## nitrogen substituting for oxygen in amorphous InGaZnO<sub>4</sub> with a low density of 5.24 g/cm³, O site, originally CN = 3 with r(O–Ga) = 1.86, 1.88 Å and r(O–Zn) = 2.04 Å
HSE results
remark: a learned potential made the glass; not checked against measurements, and a related check on crystals missed; a single hole may be bound too weakly; one site in one model
effective Hubbard correlation energy U of the defect: 0.62 eV

## interstitial H near the interface of nitrided SiO2 on 4H-SiC(11-20), 3.8 Å from interface 2 in a-SiO<sub>2</sub>, bonded to 1 N for q = +1 and to 1 Si for q = -1
HSE results
remark: one site in one model; its depth differs with its charge; this method missed its lab check
effective U for charge state 0: -2.59 eV